Calculated properties

compound & symmetry & method & E_mix (ref. SiO2 and TiO2, both P3221) [meV per atom] \\
\hline
monoclinic Ti2SiO6 & C2 & PET-OMAD-S (machine-learned potential) & 4.939 \\